formula & symmetry & system & functional & remark & result & lab value \\
\hline
trigonal Pt$_2$Se$_6$Sn & P-31m, trigonal & 2D slab, 2-layer-thick film & HSE06+D3 & - & cleavage energy E$_{cl}$ 0.25 J/m2 & - \\
triclinic Cs$_4$FeO$_3$ & P-1, triclinic & neutral oxygen self-interstitial, supercell of 32 atoms & GW (G0W0@r²SCAN) & doubtful & computed maximum gap around the Fermi energy 1.586 eV & - \\
monoclinic BiS$_2$Sb$_3$Te$_4$ & Pm, monoclinic & 2D slab, 1-layer slab & PET-OMat-S+D3(BJ) (machine-learned potential) & - & E$_f$ -0.14 eV/atom & - \\
monoclinic PdS$_6$Ta$_2$ & C2/m, monoclinic & tantalum-site ruthenium, sublattice concentration 1/6 & vdW-DF2 & - & ΔE$_{sub}$ 3.29 eV & - \\
monoclinic ordered GeSe$_{0.25}$Te$_{0.75}$ & Pm, monoclinic & - & B3PW91 & doubtful & computed bandgap energy 1.06 eV & - \\
orthorhombic Co$_3$Cu$_5$ & Fmmm, orthorhombic & - & PBEsol+DMFT & - & highest long-lived on-site d-electron moment in the paramagnetic (PM) phase 1.281 μ_B; maximum instantaneous local moment of a d shell 1.719 μ_B; quasiparticle mass enhancement 3.931 & - \\
CrB-type vanadium monoboride & Cmcm, orthorhombic & - & PBEsol & - & average DOS within approximately ±0.2 eV of the Fermi level 0.298 states/eV per atom; average electron speed at the Fermi level 4.051 10⁵ m/s & - \\
trigonal AlBaHSn & P3m1, trigonal & - & PBEsol & - & bulk modulus K 43 GPa & - \\
orthorhombic ordered InP$_{0.5}$As$_{0.5}$ & Pmn2$_1$, orthorhombic & (110) slab, 8.2 Å thin film & PBEsol & - & specific surface energy 0.76 J/m2 & - \\
monoclinic S$_4$SbSc$_6$ & P2$_1$/m, monoclinic & antimony-site bismuth, sublattice concentration 1/4 & r²SCAN+SOC & - & average DOS within approximately ±0.4 eV of the Fermi level 0.583 states/eV per atom & - \\
monoclinic Ag$_6$Ca$_5$Sr & P2/m, monoclinic & - & r2SCAN & - & lattice parameter a 5.284 Å; b lattice parameter 7.385 Å; c lattice constant 8.346 Å & - \\
1T-platinum(IV) sulfide & - & platinum-site indium, sublattice concentration 1/9 & r²SCAN+rVV10 & - & computed maximum gap around the Fermi energy 0.668 eV; computed HOMO-LUMO energy gap ΔE$_{HL}$ 0.000 eV & undoped PtS2 (P-3m1): band gap = 0.95 eV \\